DFT-HSE06 gives calcium strontium bromide (Ca2SrBr6) (P-62m, no. 189) a theoretical bandgap of 5.03 eV. r²SCAN+D3(BJ) gives Mg3AlGaSe6 (R3m) (-1.5% uniaxial strain along [1-100]) a theoretical bandgap of 0.17 eV. LDA (VWN) gives WCu3Al4 intermetallic (Cmmm, no. 65) a theoretical bandgap of 0.00 eV. DFT-r2SCAN gives In7NP3As3 (R3m, no. 160) a theoretical bandgap of 0.00 eV.